{"formula": "LaAu2In2", "sg": "#139", "case": "(100) face, 4.4-Å-thick slab", "xc": "DFT (PBEsol)", "DOS within ~0.2 eV of EF [states/eV per atom]": 1.210}
{"formula": "FeCo3Pd3", "sg": "#44", "case": "(100) face, 5.3-Å-thick slab", "xc": "DFT-LDA", "DOS within ~0.2 eV of EF [states/eV per atom]": 1.178, "near-EF spin polarization [%]": -77.78, "maximum local spin moment [μB]": 3.110}
{"formula": "TaW4", "sg": "#87", "case": "(100) face, 14.2-Å-thick slab", "xc": "hybrid DFT (HSE06)", "DOS within ~0.2 eV of EF [states/eV per atom]": 0.455}
{"formula": "MgNb2Rh3", "sg": "#123", "xc": "DFT (PBEsol)", "DOS within ~0.2 eV of EF [states/eV per atom]": 0.858}
{"formula": "NpSi", "sg": "Cmcm", "case": "(001) surface, 6.8 Å film", "xc": "DFT (r2SCAN)", "DOS within ~0.2 eV of EF [states/eV per atom]": 1.931}
{"formula": "Pd2TeSe6", "sg": "#162", "case": "(0001) face, 9.7-Å-thick slab", "xc": "DFT (r2SCAN)", "DOS within ~0.2 eV of EF [states/eV per atom]": 0.282}
{"formula": "AuInBi", "sg": "#156", "case": "(11-20) face, 4.7-Å-thick slab", "xc": "hybrid DFT (HSE06)", "DOS within ~0.2 eV of EF [states/eV per atom]": 0.448}
{"formula": "Y2HfGa2", "sg": "P4/mbm", "xc": "r2SCAN+SOC", "remark": "doubtful", "DOS within ~0.2 eV of EF [states/eV per atom]": 0.620}
{"formula": "Ba2Rh", "sg": "P-3m1", "case": "(11-20) surface, 11.1 Å film", "xc": "mBEEF", "DOS within ~0.2 eV of EF [states/eV per atom]": 0.916}
{"formula": "CaLaPd4Ga2", "case": "(11-20) film, about 9 Å thick", "xc": "v2-sregTM", "DOS within ~0.2 eV of EF [states/eV per atom]": 0.568}
{"formula": "Ni3Cu4", "sg": "C2/m", "case": "(100) surface, 5.4 Å film", "xc": "DFT (PBEsol)", "DOS within ~0.2 eV of EF [states/eV per atom]": 1.159, "near-EF spin polarization [%]": -44.27, "maximum local spin moment [μB]": 0.373}
{"formula": "AuSn2Sb", "sg": "#160", "case": "(11-20) face, 4.1-Å-thick slab", "xc": "PBEsol+D3(BJ)", "DOS within ~0.2 eV of EF [states/eV per atom]": 0.465}